DFT results

cubic Al7 Zr1 (space group Fm-3m, #225) by r2SCAN -> shortest Al–Al bond length 2.88 Å, shortest Zr–Al distance 2.88 Å
rhombohedral F6 K1 Pt1 (space group R-3m, #166) by r2SCAN -> shortest Pt–F distance 1.90 Å, shortest K–F distance 2.81 Å
orthorhombic In1 Mg2 Zn2 (space group Cmmm, #65) by r2SCAN -> shortest Zn–Zn bond length 2.52 Å, shortest Zn–In distance 2.80 Å, shortest Mg–Zn distance 2.88 Å
cubic H1 Ni1 (space group Fm-3m, #225) by r2SCAN -> shortest Ni–H distance 1.84 Å
orthorhombic As1 Co1 Y2 (space group Amm2, #38) by r2SCAN -> shortest Co–As distance 2.63 Å, shortest Y–Co distance 2.91 Å, shortest Y–As distance 2.94 Å
La2YRhO6 (space group P21/c) by r2SCAN -> shortest Rh–O distance 2.06 Å, shortest Y–O distance 2.21 Å, shortest La–O distance 2.40 Å
Ba2Sr3Au2 (space group C2/m) by r2SCAN -> shortest Sr–Au distance 3.19 Å, shortest Ba–Au distance 3.33 Å
trigonal Np2CmO6 (space group P-3m1, #164) by r2SCAN -> shortest Np–O distance 2.15 Å, Cm–O nearest-neighbor distance 2.42 Å
cubic Mn1 Ru1 Ti2 (space group Fm-3m, #225) by r2SCAN -> shortest Ti–Mn distance 2.63 Å, shortest Ti–Ru distance 2.63 Å
triclinic Cl3 N3 Ti1 (space group P-1, #2) by r2SCAN+rVV10 -> shortest N–N bond length 1.13 Å, shortest Ti–N distance 2.06 Å, shortest Ti–Cl distance 2.19 Å
tetragonal Fe4 Ni3 (space group I4/mmm, #139) by r2SCAN -> shortest Fe–Ni distance 2.40 Å
cubic Pt3 Sn4 U3 (space group I-43d, #220) by r2SCAN -> shortest Pt–Sn distance 2.75 Å, shortest U–Pt distance 3.00 Å